tetragonal Sr₂RuPbO₆ (space group I4/m); r²SCAN (remark: doubtful: it includes the strain energy of another functional's geometry); formation energy: -2.0 eV/atom
rhombohedral RbZn₂BO₃H₂ (space group R32); SCAN (remark: doubtful); hole mass (harmonic mean over directions): 3.518 m_e